Computed values

Σ59 (553)[1-10] symmetric tilt grain boundary in rock-salt TaC / RPBE (remark: not checked against measurements) / work of separation, W_sep: 4.54 J/m²
fcc Cu(001)/O/fcc Cu(001) junction with 7 O atoms per nm², stacking from bottom to top, close-packed rows parallel / DFT (PBEsol) (remark: the same calculation in r2SCAN missed its lab check; an idealized interface; the parted faces rebuild) / work of separation for the easiest cleavage plane: 1.60 J/m²
Σ49 (853)[-111] symmetric tilt grain boundary in fcc Ir / RPBE (remark: not checked against measurements) / work of separation, W_sep: 3.69 J/m²
Σ41 (540)[001] symmetric tilt grain boundary in CsCl-type RhAl / RPBE (remark: not checked against measurements; a lower structure may exist) / work of separation, W_sep: 2.36 J/m²
Σ59 (553)[1-10] symmetric tilt grain boundary in diamond-cubic C / DFT (PBEsol) (remark: not checked against measurements; the work of separation may be too high; may not be converged; the cut leaves faces that lie above the crystal's plain ones) / work of separation, W_sep: 7.64 J/m²
Σ9 (771)/(-5-57)[1-10] asymmetric tilt grain boundary in diamond-cubic Si / DFT (PBEsol) (remark: not checked against measurements; a lower structure may exist; may depend on the cell's size) / work of separation, W_sep: 2.66 J/m²
the Σ3 (771)/(113)[1-10] asymmetric tilt grain boundary in fcc Al / DFT (PBEsol) (remark: not checked against measurements) / work of separation, W_sep: 2.01 J/m²
Σ19 (532) symmetric tilt boundary about [1̄11] in NiAl with the CsCl structure / DFT (r2SCAN) (remark: not checked against measurements; may depend on the cell's size) / work of separation, W_sep: 3.17 J/m²
Σ9 (111)/(-1-15)[1-10] asymmetric tilt grain boundary in rock-salt HfN / DFT (PBEsol) (remark: not checked against measurements; a lower structure may exist) / work of separation, W_sep: 3.15 J/m²
fcc Rh Σ29(520)/[001] symmetric tilt boundary / DFT (PBEsol) (remark: not checked against measurements) / work of separation, W_sep: 4.28 J/m²
boundary between matrix and twin for (213) twinning in C11b-phase WSi₂ / DFT (r2SCAN) (remark: not checked against measurements) / work of separation, W_sep: 4.24 J/m²
Σ = 13, (431)[1̄11] symmetrical tilt boundary in f.c.c. Au / DFT (r2SCAN) (remark: not checked against measurements; may depend on the cell's size) / work of separation, W_sep: 1.72 J/m²
Σ21 (541)[-111] symmetric tilt grain boundary in bcc Ta / DFT (r2SCAN) (remark: not checked against measurements; may depend on the cell's size) / work of separation, W_sep: 4.33 J/m²
the Σ7 (111) twist grain boundary in fcc Ag / DFT (PBEsol) (remark: not checked against measurements) / work of separation, W_sep: 1.78 J/m²
the (111)[1-10] symmetric tilt grain boundary in rutile SnO2 / DFT (r2SCAN) (remark: not checked against measurements) / work of separation, W_sep: 3.16 J/m²
(336̄1) twin boundary in WC-type MoP / DFT (r2SCAN) (remark: not checked against measurements) / work of separation, W_sep: 3.09 J/m²
the Σ21 (111) twist grain boundary in rock-salt TiN / RPBE (remark: not checked against measurements; the work of separation may be too high; may not be converged) / work of separation, W_sep: 3.10 J/m²
(203)[010] STGB in C11b MoSi₂ / DFT (r2SCAN) (remark: not checked against measurements) / work of separation, W_sep: 3.23 J/m²
C54 TiSi2(001) / 7.7 N atoms per nm² / bcc Mo(110) junction, bottom-to-top sequence, commensurate at 4:11 surface unit cells, largest strain 2%, close-packed rows of consecutive crystals misoriented by 13°, indexed with a < b < c / DFT (PBEsol) (remark: the same calculation in r2SCAN missed its lab check; an idealized interface; the parted faces rebuild; a lower structure may exist) / work of separation for the easiest cleavage plane: 3.25 J/m²
Σ = 17 [11̄0] symmetrical tilt boundary on the (223) plane of b.c.c. W / DFT (PBEsol) (remark: not checked against measurements) / work of separation, W_sep: 5.53 J/m²
(415̄3) twinning boundary in the WC-type phase of WC / DFT (r2SCAN) (remark: not checked against measurements) / work of separation, W_sep: 4.46 J/m²
Σ35 (513)[11-2] symmetric tilt grain boundary in L12 Al3Sc / RPBE (remark: not checked against measurements) / work of separation, W_sep: 1.91 J/m²
the (11-26)[1-100] symmetric tilt grain boundary in hcp Ti / DFT (r2SCAN) (remark: not checked against measurements; r2SCAN puts another bulk phase lower; a lower structure may exist; may depend on the cell's size) / work of separation, W_sep: 3.55 J/m²
(120) twin boundary in MnP-type NiSi / DFT (r2SCAN) (remark: not checked against measurements) / work of separation, W_sep: 3.00 J/m²